Simulation summary

monocalcium aluminate (space group P21/m) by DD-r2SCANH -> calculated Eg 8.68 eV
In2CuPSe2 (space group I-4m2) by HSE06+D3 -> calculated minimum direct energy gap 0.96 eV, calculated band gap in the presence of spin-orbit coupling 0.90 eV, ρ 5.54 g/cm^3, energy relative to the most stable decomposition products 3 meV/atom
Zn15Mg2Ce2 (space group R-3m) by r²SCAN -> ρ 6.89 g/cm^3, energy relative to the most stable decomposition products 2 meV/atom, cohesion energy 2.03 eV/atom, electronic DOS g(EF) 0.29 per eV per atom
Be8Cd8O15Se (space group C2) by r2SCANh -> calculated band gap in the presence of spin-orbit coupling 1.90 eV, ρ 6.19 g/cm^3, energy relative to the most stable decomposition products 206 meV/atom